Calculated properties

When intermetallic MnCoAgSn (No. 216) (ε_[111] = +1.6%, uniaxial) is calculated with SevenNet-l3i5 (machine-learned potential), the ΔE vs. the undeformed cell is 1.148 meV per atom and the longitudinal stress in uniaxial tension (+) or compression (−) is 1.425 GPa.
When Pb4SnSe5 (I4/mmm) (+3% biaxial strain in the (001) plane) is calculated with GFN1-xTB (tight binding), the ΔE vs. the undeformed cell is 38.34 meV per atom and the mean in-plane stress σ∥ (positive = tensile) is 7.537 GPa.
When scandium gallium indium nitride (ScGa₂In₃N₆) (No. 12) (uniaxial strain ∥ [001]: +3%, transverse dimensions constant) is calculated with MACE-MPA-0 (machine-learned potential), the ΔE vs. the undeformed cell is 10.22 meV per atom and the longitudinal stress in uniaxial tension (+) or compression (−) is 9.055 GPa.
We ran DFT (LDA) on magnesium mercury selenide (MgHgSe₂) (No. 160) ((101̄0) biaxial strain, ε = +2%) and found that its ΔE vs. the undeformed cell is 4.355 meV per atom and its mean in-plane stress σ∥ (positive = tensile) is 1.324 GPa.